formula; space group; theory; atomic volume [Å^3/atom]
Cs2ZnCl4; P21/m; DFT-PBEsol; 32.9